crystal & system & method & isotropic ¹⁴N hyperfine coupling a [MHz] & axial ¹⁴N hyperfine coupling b (A∥ = a + 2b) [MHz] & quadrupole coupling eQVzz/h of ¹⁴N [MHz] & net spin on the atom (in its Voronoi cell) [electrons] \\
\hline
AlN (aluminum nitride) & Ti substituting for Al adjacent to Zn substituting for Al, charge +1, spin 1/2, about Cs symmetry, nucleus: N with 4 Al at 1.89 to 1.90 Å, 2.93 Å from the atom with the most spin & PBEsol on HSE06 geometries & 1.76 & 2.76 & 0.34 & 0.053 \\